Calculated properties

Task: estimate the r2SCAN meta-GGA result for orthorhombic CuRuIrTi [Pmmm, no. 47].
Answer: phonon-limited resistivity at 300 K 20.5 μΩ cm

Task: estimate the r2SCAN meta-GGA result for tetragonal NiCuRu₂ [P4mm, no. 99] (fixed Ru₂PtNi cell).
Answer: phonon-limited resistivity at 300 K 18.6 μΩ cm